Simulation summary

r2SCAN meta-GGA run on 3C-SiC (space group F-43m), point defect Na_C, q = +3, with off-site relaxation of the sodium atom finished: closest Na···C contact distance among C atoms adjacent to Na or to its site before relaxation = 2.31 Å, closest Na···Si contact distance among Si atoms adjacent to Na or to its site before relaxation = 2.33 Å, interatomic distance from Na to each of its 2nd to 3rd nearest Si among the neighbours of Na and of its original site = 2.35 Å, interatomic distance from Na to each of its 2nd to 3rd nearest C among the neighbours of Na and of its original site = 2.36 Å, distance r(Na–Si) to the 4th nearest Si (counting atoms neighbouring Na or its site before relaxation) = 2.92 Å